Calculated properties

At the LAK on r²SCAN geometries level, an O atom (bonded to 1 In and 3 Zn; 2.58 Å from the defect) at an O vacancy holding one H (charge +1; as H on metal; the missing O was bonded to 3 In and 1 Zn; nearest metals Zn at 2.2 Å, In at 2.2 Å, In at 2.3 Å, In at 2.3 Å and Zn at 3.4 Å) in amorphous In-Zn oxide (In:Zn = 2:1) (remark: such values missed their lab check; a learned potential made the glass) shows a ¹⁷O QCC (C_Q) of 1.80 MHz.